Compound & Case & Theory & WBI of the Ce–O bond to the ligand's carboxyl group & Wiberg bond order from Ce to the ligand's alcohol OH & Ce–N(amine) Wiberg bond index & Smallest Ce–O(water) Wiberg bond index (WBI) & Maximum Ce–OH₂ Wiberg bond index \\
\hline
Ce(C3H6NO3)(H2O)6²⁺ (aq) & capped square antiprismatic, doublet, ligand bound by 1 alcohol OH, 1 amine N and 1 carboxyl O, protonated at coordinated alcohol O; ligand, in any protonation state: L-serinate & ωB97M-V/SMD//B3LYP-D4 with no outer waters & 0.42 & 0.28 & 0.33 & 0.28 & 0.30 \\